Computed values

r²SCAN on r²SCAN+rVV10 geometries run on Ru(0001), with a quarter layer of O in hcp hollows (2×2), surface O atom (bonded to Ru, and to Ti of the adsorbate; 0.8 Å above the adsorbate-free surface's top heavy atom) beside reacted TiBr4 (split into Br3Ti (on O and Ru) and Br (on Ru)), coverage 0.99 per nm² (remark: other products may be lower) finished: Bader charge of O (ground state) = -0.94 e, Bader charge of O (with the core hole, counting its charge) = -0.66 e
r2SCAN run on bixbyite In₂O₃, C_O–W_In center, +1 charge state, on the indium site with 6 oxygen neighbors between 2.13 and 2.23 Å finished: Bader charge of O (one atom 3.3 Å from the defect's centre) = -1.29 e, Bader charge of O (one atom 3.5 Å from the defect's centre) = -1.27 e, Bader charge of O (one atom 3.6 Å from the defect's centre) = -1.28 e, Bader charge of O (mean over 3 atoms 3.7 Å from the defect's centre) = -1.28 e, Bader charge of In (one atom 3.7 Å from the defect's centre) = 1.93 e, Bader charge of O (one atom 3.8 Å from the defect's centre) = -1.28 e
r2SCAN run on monoclinic HfO₂ (P2₁/c, monoclinic), Ti_Hf–Nᵢ center, -1 charge state, on the oxygen site with 3 hafnium neighbors between 2.04 and 2.14 Å finished: Bader charge of O (one atom 2.9 Å from the defect's centre) = -1.34 e, Bader charge of Hf (one atom 3.0 Å from the defect's centre) = 2.61 e, Bader charge of O (one atom 3.2 Å from the defect's centre) = -1.27 e, Bader charge of O (mean over 3 atoms 3.4 Å from the defect's centre) = -1.31 e, Bader charge of Hf (one atom 3.6 Å from the defect's centre) = 2.65 e, Bader charge of Hf (one atom 3.7 Å from the defect's centre) = 2.64 e
r2SCAN run on monoclinic ZrO₂ (P2₁/c, monoclinic), La_Zr–V_O center, +1 charge state, on the oxygen site with 3 zirconium neighbors between 2.05 and 2.16 Å finished: Bader charge of O (one atom 2.3 Å from the defect's centre) = -1.30 e, Bader charge of O (one atom 2.5 Å from the defect's centre, the lower in value of 2 sorts there) = -1.35 e, Bader charge of O (one atom 2.5 Å from the defect's centre, the higher in value of 2 sorts there) = -1.29 e, Bader charge of O (mean over 2 atoms 2.6 Å from the defect's centre) = -1.33 e, Bader charge of Zr (one atom 2.8 Å from the defect's centre) = 2.60 e, Bader charge of O (mean over 2 atoms 3.0 Å from the defect's centre) = -1.32 e
r2SCAN run on hexagonal La2O3 (P-3m1), Al on La's site next to interstitial H, charge +1, atom: O with 1 H at 0.98 Å and 5 La at 2.60 to 2.82 Å, 1.0 Å from the defect finished: Bader charge of O (ground state) = -1.41 e, change in the Bader charge of O (from the perfect crystal) = 0.03 e
r²SCAN on r²SCAN+rVV10 geometries run on wurtzite ZnO(101̄0) bearing 11.9 F per nm² after fluorination, surface O atom (bonded to H and 2 Zn; 1.8 Å below the adsorbate-free surface's top heavy atom) beside reacted HCl (split into Cl (on Zn) and H (on O)), adsorbed at an areal density of 0.75/nm² (remark: the surface is metastable, as it has a lower form; other products may be lower) finished: Bader charge of O (ground state) = -1.29 e, Bader charge of O (with the core hole, counting its charge) = -0.84 e
r2SCAN run on ordered Hf₀.₅Zr₀.₅O₂ (Pc, monoclinic), Ta_Hf–V_Hf center, polar orthorhombic phase, Hf and Zr in alternate (001) planes, charge -3, atom: O with 2 Zr at 2.05 to 2.10 Å and 1 Hf at 2.12 Å, 2.3 Å from the defect finished: Bader charge of O (ground state) = -1.25 e, change in the Bader charge of O (from the perfect crystal) = 0.09 e
r²SCAN on r²SCAN+rVV10 geometries run on α-cristobalite SiO2(101) with 4.9 single silanols per nm², surface O atom (bonded to Si, and to V of the adsorbate; 0.4 Å below the adsorbate-free surface's top heavy atom) beside the adsorbed product of the step O-VCl3* + H2O + H2O → O-VCl2(OH)* + HCl + H2O (earlier: VCl4 binds at O-H and loses Cl as HCl), coverage 0.61 per nm² (remark: the product may have lower forms) finished: Bader charge of O (ground state) = -1.28 e, Bader charge of O (with the core hole, counting its charge) = -0.79 e